At the r²SCAN level, La4Mg3Ga (space group R-3m) (uniaxial strain ∥ [1-100]: +1.5%) shows a lowest optical phonon at the zone centre (negative if imaginary) of 60.95 cm⁻¹.
At the GAM level, ordered In0.6Al0.4P0.2Sb0.8 (space group R3m) (ε_biax = +3% in the (0001) plane, all other strains zero) shows a lowest optical phonon at the zone centre (negative if imaginary) of 26.55 cm⁻¹.
At the PET-MAD-S 1.6 (machine-learned potential) level, TaSiP (space group P4/nmm) shows a lowest optical phonon at the zone centre (negative if imaginary) of 106.2 cm⁻¹.
At the HSE level, Zr2B (space group R-3m) shows a lowest optical phonon at the zone centre (negative if imaginary) of 52.98 cm⁻¹.
According to r²SCAN, InGa5PAs5 (space group Pmm2) has a lowest optical phonon at the zone centre (negative if imaginary) of 48.57 cm⁻¹, a mean lattice thermal conductivity at 300 K of 20.38 W/(m K) and a mean lattice thermal conductivity at 300 K with a single isotope of each element of 20.64 W/(m K).
According to PET-OMAD-S (machine-learned potential), ordered Sn0.125Ge0.125Si0.75 (space group P-42m) (biaxial ε∥ = -2.4%, (001) plane) has a lowest optical phonon at the zone centre (negative if imaginary) of 65.42 cm⁻¹.
According to HSE, B20 RuGe (space group P213) has a lowest optical phonon at the zone centre (negative if imaginary) of 131.9 cm⁻¹.
According to r²SCAN, ordered Ta0.5Nb0.5WMo4 (space group P-1) (biaxial ε∥ = +2.4%, (100) plane) has a lowest optical phonon at the zone centre (negative if imaginary) of 114.9 cm⁻¹.
At the PET-MAD-S 1.6 (machine-learned potential) level, ordered In0.75Al0.25As0.75Sb0.25 (space group Pm) shows a lowest optical phonon at the zone centre (negative if imaginary) of 36.13 cm⁻¹.
At the GGA-PBEsol level, Cs2Pd2PtSe4 (space group Fmmm) (ε_biax = +1.5% in the (010) plane, all other strains zero) shows a lowest optical phonon at the zone centre (negative if imaginary) of 40.86 cm⁻¹.
At the BEEF-vdW level, Bi3O4Br (space group P4/mmm) shows a lowest optical phonon at the zone centre (negative if imaginary) of 50.61 cm⁻¹.
According to r2SCAN+D3(BJ), ZrSn3S7Se (space group P3m1) (+3.38% shear, axes [11-20] and [1-100]) has a lowest optical phonon at the zone centre (negative if imaginary) of 17.95 cm⁻¹.
According to PET-OMat-S (machine-learned potential), Ti4AuCu (space group P4/mmm) has a lowest optical phonon at the zone centre (negative if imaginary) of 79.16 cm⁻¹.
At the r²SCAN level, CdZn2Se3 (space group Imm2) (2 GPa) shows a lowest optical phonon at the zone centre (negative if imaginary) of 48.24 cm⁻¹, a mean electronic relative permittivity of 6.451 and a long-wavelength refractive index (mean over directions) of 2.540.
According to rVV10, Hf2ZrS3Se3 (space group P3m1) has a lowest optical phonon at the zone centre (negative if imaginary) of 18.76 cm⁻¹.
According to r²SCAN, Ga3B2As5 (space group R3m) has a lowest optical phonon at the zone centre (negative if imaginary) of 51.72 cm⁻¹.
At the GGA-PBEsol level, PdSnTe (space group F-43m) shows a lowest optical phonon at the zone centre (negative if imaginary) of 109.7 cm⁻¹.
At the r²SCAN level, Co3NiGeSi3 (space group R3) shows a lowest optical phonon at the zone centre (negative if imaginary) of 172.8 cm⁻¹.
At the rVV10 level, AgH2N (space group P-42_1m) shows a lowest optical phonon at the zone centre (negative if imaginary) of -189.3 cm⁻¹.
At the MACE-MPA-0 (machine-learned potential) level, Ta3Sb2 (space group R-3m) shows a lowest optical phonon at the zone centre (negative if imaginary) of 31.84 cm⁻¹.
According to HSE12, Sr2Ir2AlSi (space group P4mm) (ε_biax = -4.5% in the (001) plane, all other strains zero) has a lowest optical phonon at the zone centre (negative if imaginary) of 111.6 cm⁻¹.
According to GGA-PBEsol, Sr2Cu2NiO2Se2 (space group I4/mmm) has a lowest optical phonon at the zone centre (negative if imaginary) of 72.49 cm⁻¹.
At the r²SCAN level, Cs2NaCdF6 (space group Fm-3m) (biaxial ε∥ = +1.2%, (001) plane) shows a lowest optical phonon at the zone centre (negative if imaginary) of 70.49 cm⁻¹.
According to HSE, Ag3Al (space group Cmmm) (using the Zn3Al cell parameters) (remark: doubtful: it relaxed to a cell whose proportions differ from the given one's by over 8%) has a lowest optical phonon at the zone centre (negative if imaginary) of 39.24 cm⁻¹.